Simulation summary

CO2 (space group P42/mnm) (at 0.5 GPa) was studied in PBEsol+D3(BJ) (remark: doubtful), where its directionally averaged hole effective mass (harmonic mean) equals 2.794 m0.
Within rev-vdW-DF2, trigonal Nb2Pt3S4Se6 (space group P3m1) is found to have a heat of formation of -0.62 eV atom⁻¹.
Within PBEsol, rhombohedral ordered Hg0.6Cd0.4Te (space group R-3m) (on the lattice of Hg3Zn2Te5) is found to have a computed band gap Eg of 0.00 eV.
monoclinic Au2In2Sc3Zn2 (space group Cm) (on the lattice of Sc3Au2Al2Zn2) was studied in PBEsol, where its Debye temperature from elastic constants equals 310.5 K.
trigonal Na2SSe3Ta2 (space group P3m1) (+2% biaxial strain in the (0001) plane) was studied in r²SCAN, where its average volume per atom equals 20.1 Å3/atom.
rhombohedral Ga2MnO6Sr2 (space group R-3m) (at 5 GPa) was studied in HSE06, where its magnetic moment per atom equals 0.27 μ_B/atom.
Within MACE-MPA-0 (machine-learned potential), rhombohedral CSi8Sn (space group R3m) (at 9 GPa) is found to have an average volume per atom of 17.9 Å3/atom.
Zr2SnSSe5 (space group Cm) (+1.6% biaxial strain in the (001) plane, other dimensions held) was studied in PET-MAD-S 1.6+D3(BJ) (machine-learned potential), where its total energy per atom referenced to zero strain equals 3.676 meV atom⁻¹ and its avg. in-plane stress (+ = tension) equals 1.508 GPa.
triclinic C4H4Cl2 (space group P-1) (at 4.5 GPa) was studied in sX-LDA, where its computed smallest valence-to-conduction band gap at the same k-point equals 2.651 eV.
tetragonal O7Ru2Sr3 (space group I4/mmm) was studied in PBEsol (remark: doubtful: two programs disagree under PBEsol), where its largest on-site spin moment equals 1.166 μB.
Within MACE-MPA-0 (machine-learned potential), orthorhombic CaInRh (space group Pnma) is found to have a heat of formation of -0.57 eV atom⁻¹.
Zr3ReAl3Si2 (space group P-62m) (+2% uniaxial strain along [0001]) was studied in r²SCAN, where its a-axis lattice constant equals 6.565 Å, its lattice constant c equals 4.193 Å, its crystal density equals 6.335 g/cc, its mean distance to the closest neighbouring atom equals 2.655 Å, its smallest first-neighbour distance of silicon equals 2.567 Å and its distance from Si to its farthest first-shell neighbor equals 2.864 Å.
Within HSE06+D3, monoclinic C5FeO5 (space group C2/c) is found to have a computed band gap Eg of 4.90 eV.
Within r²SCAN+rVV10+SOC, tetragonal CaIn2Sb (space group P4/mmm) (remark: doubtful) is found to have an avg. Fermi velocity vF of 8.072 10⁵ m/s.
Within mBEEF, tetragonal ordered PtGe0.5Si0.5 (space group P4/nmm) (on the lattice of Ni2GeSi) is found to have an electronic DOS in a window of about ±0.2 eV centered on the Fermi energy of 0.098 states/eV per atom.
Within r²SCAN+rVV10, monoclinic Br4LiV (space group P2/m) (spins parallel) is found to have an average volume per atom of 24.9 Å3/atom.